Relaxed structures from a DFT study of MoCl2 adsorbed on Mo(110) precovered with 6.2 I per nm²

They can include metastable forms and reference structures, such as a clean host or a free molecule. Learned potentials proposed many of the starting structures, and made any amorphous part.

A slab (Cl2I7Mo65), relaxed in rev-vdW-DF2 with the first 32 atoms held:
74
Lattice="10.9074 0 0 -3.6358 10.2836 0 0 0 25" pbc="T T F"
Mo 0 0 6
Mo 2.727 0 6
Mo 5.454 0 6
Mo 8.181 0 6
Mo -0.909 2.571 6
Mo 1.818 2.571 6
Mo 4.545 2.571 6
Mo 7.272 2.571 6
Mo -1.818 5.142 6
Mo 0.909 5.142 6
Mo 3.636 5.142 6
Mo 6.363 5.142 6
Mo -2.727 7.713 6
Mo 0 7.713 6
Mo 2.727 7.713 6
Mo 5.454 7.713 6
Mo 0.909 1.285 8.226
Mo 3.636 1.285 8.226
Mo 6.363 1.285 8.226
Mo 9.089 1.285 8.226
Mo 0 3.856 8.226
Mo 2.727 3.856 8.226
Mo 5.454 3.856 8.226
Mo 8.181 3.856 8.226
Mo -0.909 6.427 8.226
Mo 1.818 6.427 8.226
Mo 4.545 6.427 8.226
Mo 7.272 6.427 8.226
Mo -1.818 8.998 8.226
Mo 0.909 8.998 8.226
Mo 3.636 8.998 8.226
Mo 6.363 8.998 8.226
Mo 10.898 0.01 10.414
Mo 3.645 5.132 10.414
Mo 2.751 7.709 10.443
Mo 5.454 7.713 10.432
Mo 8.157 7.716 10.443
Mo 2.723 0.002 10.471
Mo 5.431 0.012 10.491
Mo 1.818 2.571 10.473
Mo 4.552 2.57 10.504
Mo 7.272 2.571 10.478
Mo 9.991 2.572 10.504
Mo -1.796 5.13 10.491
Mo 0.913 5.14 10.471
Mo 6.339 5.152 10.457
Mo 0 7.713 10.458
Mo 4.569 10.274 10.457
Mo 0.913 1.314 12.52
Mo 2.722 3.828 12.52
Mo 6.465 1.196 12.556
Mo 8.079 3.946 12.556
Mo 1.812 6.401 12.593
Mo 4.533 6.406 12.618
Mo -0.967 6.484 12.565
Mo 0.967 8.942 12.565
Mo -1.812 9.025 12.593
Mo 6.375 9.019 12.618
Mo 9.124 1.3 12.746
Mo 5.42 3.842 12.746
Mo 7.304 6.441 12.698
Mo 3.604 8.984 12.698
Mo 3.608 1.264 12.964
Mo 0.028 3.878 12.964
Mo 5.453 7.713 14.692
I 1.818 2.571 14.911
I 5.569 1.959 15.004
I 8.974 3.182 15.004
I 0.39 5.975 14.978
I -0.39 9.451 14.978
I 4.294 5.288 15.215
Cl 7.531 6.59 15.203
Cl 3.376 8.835 15.203
I 6.615 10.137 15.214
